Calculated properties

formula	space group	case	method	remark	result	observed
Hf3VSe8	-	sheet, biaxial in-plane strain ε = +0.8%	revPBE	doubtful	work function φ 5.1 eV	-
BiScAl2O6	I-42m	at a pressure of 8 GPa	DFT (PBE)	-	volume 10 Å3/atom	-
Mn2ZnS3	Immm	+4.5% uniaxial strain along [001], other dimensions held	DFT (PBEsol)	not the ground state	electronic density of states near the Fermi level (within about 0.2 eV) 0.529 states/eV per atom; electron spin polarization in an energy window around E_F -13.37 %; largest atomic spin magnetic moment 3.918 μB; strain energy per atom 11.04 meV atom⁻¹; σ (uniaxial, tension positive) 4.929 GPa	-
HfCo2	Fd-3m	-1% biaxial strain in the (001) plane	AM05	-	magnetic moment 0.1 μ_B/atom	-
VSnSe3S	-	sheet, biaxial in-plane strain ε = +0.8%	DFT (PBEsol)	-	electronic density of states near the Fermi level (within about 0.2 eV) 0.435 states/eV per atom; electron spin polarization in an energy window around E_F 22.71 %; largest atomic spin magnetic moment 0.523 μB; strain energy per atom 1.041 meV atom⁻¹; mean in-plane 2D stress (positive = tensile) 0.528 N/m	-
BN	-	sheet, +2.4% uniaxial strain along a shortest lattice vector	DFT-LDA	-	computed lowest direct band-gap energy E_dir 4.549 eV	-
BaW6O18	P6mm	under biaxial strain of +3% in the (0001) plane, other dimensions fixed	DFT (r2SCAN)	-	electronic density of states near the Fermi level (within about 0.4 eV) 0.178 states/eV per atom	-
GaSe	-	sheet, uniaxial ΔL/L_0 = -3% along the in-plane direction orthogonal to a shortest lattice vector	HSE06@PBE	-	computed E_gap 2.7 eV	-
TaNbCN	P3m1	+1.5% uniaxial strain along [0001]	DFT (PBEsol)	-	electronic density of states near the Fermi level (within about 0.2 eV) 0.578 states/eV per atom; average v_F 3.799 10⁵ m/s; strain energy per atom 2.384 meV atom⁻¹; σ (uniaxial, tension positive) 4.118 GPa	-
MnP-type FeP	Pnma	-3% biaxial strain in the (010) plane	PET-OMat-S (machine-learned potential)	-	strain energy per atom 18.79 meV atom⁻¹; mean in-plane normal stress in the tension-positive convention -7.655 GPa	-
MnS	R-3m	in the unit cell of MnSe	DFT (PBE)	-	highest zone-center phonon frequency of the computed cell 233.7 1/cm; largest atomic spin magnetic moment 4.303 μB	unstrained MnS (α, Fm-3m): ordered moment 5 μB (for Mn, low temperature, neutron diffraction)
SiO2	C2/c	uniaxial [010] strain of -1.5%	DFT (PBEsol)	-	static ε_r 4	unstrained SiO2 (phase not stated): static permittivity 3.9
Zn4HfGeSi2N8	P1	-	PET-OMat-S (machine-learned potential)	-	compression modulus 163 GPa	-
Sn2Si3C5	R3m	on the lattice of Ge2Si3C5	r2SCAN+rVV10	-	electronic density of states near the Fermi level (within about 0.2 eV) 0.149 states/eV per atom	-
NbMoSe3Te	P3m1	+0.8% biaxial strain in the (0001) plane	PBE+D3(BJ)	-	lattice strain Δd/d_0 of the (0001) planes -0.339 %	-
NaSb	P4/mmm	-	SevenNet-l3i5 (machine-learned potential)	-	lowest zone-centre optic mode frequency (negative when imaginary) 88.29 1/cm	-
Mn3SnP	R-3m	-	DFT (PBE)	-	ΔE_f 0.0 eV atom⁻¹	-
M'-YTaO4	-	-	DFT (PBE)	-	electron effective mass m* 1.81 m₀	-
TaNb2CN2	Imm2	+2% equibiaxial strain in (010)	DFT (PBE)	-	electronic density of states near the Fermi level (within about 0.2 eV) 0.289 states/eV per atom; strain energy per atom 15.59 meV atom⁻¹; mean in-plane normal stress in the tension-positive convention 10.83 GPa	-
Ga2AlAs3	I-4m2	-	PW91	-	volume 24 Å3/atom	-
hexagonal close-packed Al	-	sheared by +4.5% between the [1-100] and [11-20] axes	DFT (PBE)	doubtful	strain energy per atom 3.078 meV atom⁻¹	-
SnPtTe4	P3m1	-	PBE+rVV10L	-	volume 29 Å3/atom	-
Ba2ZrTiO6	P4/mmm	uniaxial ε_[001] = +2%, ε_⊥ = 0	rigid-ion Morse (force field)	-	strain energy per atom 4.844 meV atom⁻¹; σ (uniaxial, tension positive) 5.421 GPa	-
rhombohedral GeTe	-	-	PET-OMAD-S (machine-learned potential)	-	lowest zone-centre optic mode frequency (negative when imaginary) 76.49 1/cm	-